First-principles data

## adsorbate-free W (110) facet, surface W atom (bonded to 10 W, and to Mo of the adsorbate; level with the adsorbate-free surface's top heavy atom) beside reacted MoF6 (split into F4Mo (on W) and 2 × F (on W)), adsorbed at an areal density of 0.88/nm²
r²SCAN on r²SCAN+rVV10 geometries results
remark: other products may be lower
Bader charge on W in the ground state: 0.05 e
Bader charge on W in the core-hole state, including the charge of the hole: -0.57 e